{"compound": "indium zinc oxide (amorphous, 1 In per 1 Zn)", "system": "O atom (bonded to 2 In and 2 Zn at 1.96 to 2.26 Å), pristine structure from quench run 1", "method": "r²SCAN with semicore states", "remark": "such values missed their lab check; a learned potential made the glass; the sign means little, as η is near 1", "¹⁷O quadrupolar coupling constant C_Q [MHz]": -0.96}
{"compound": "rutile TiO2", "system": "(100) film clamped to the lattice of SnO2, space group Pnn2, the ideal rutile cell's axes", "method": "r²SCAN+rVV10", "remark": "this method missed its lab check; the cell is polar, so this may be a frozen ferroelectric's response; r2SCAN+rVV10 missed a lab check of how strain shifts anatase's soft mode; undoped rutile TiO2 comes out much too soft", "frequency of the soft mode polarized along a [cm^-1]": 176, "soft-mode frequency along the b axis [cm^-1]": 179, "soft-mode frequency ωs in the c direction [cm^-1]": 281, "soft-mode share of the a-axis lattice permittivity": 0.56, "Δε_soft/ε_ion along b": 0.76, "Δε_soft/ε_ion along c": 0.84}